At the PET-OMat-S (machine-learned potential) level, tetragonal Pd2AgCu3 (space group P4/mmm) shows a shear modulus (Hill average) of 35.15 GPa, a Young's modulus (Hill average) of 97.06 GPa, an elastic constant C11 of 143.4 GPa, an elastic constant C12 of 133.3 GPa, an elastic constant C13 of 128.2 GPa and an elastic constant C33 of 151.9 GPa.
At the EAM (force field) level, tetragonal CoPtCu (space group I4mm) shows a shear modulus (Hill average) of 53.93 GPa, a Young's modulus (Hill average) of 146.5 GPa, an elastic constant C11 of 263.5 GPa, an elastic constant C12 of 117.1 GPa, an elastic constant C13 of 153.2 GPa and an elastic constant C33 of 190.2 GPa.